{"compound": "ZrMnO4", "space_group": "P2_1/c", "system": "6 GPa", "method": "PBEsol", "remark": "doubtful", "average electron effective mass [m_e]": 0.67}
{"compound": "Pb3CdSnTe5", "space_group": "R3m", "method": "SCAN", "remark": "doubtful: it includes the strain energy of another functional's geometry", "formation energy from the elements [eV atom⁻¹]": -0.35}
{"compound": "V6SnSb", "space_group": "Pm-3", "method": "MS-PBEl", "formation energy from the elements [eV atom⁻¹]": -0.23}
{"compound": "NiRu7", "space_group": "Fm-3m", "method": "PBEsol", "mean atomic volume [Å³ per atom]": 13.0}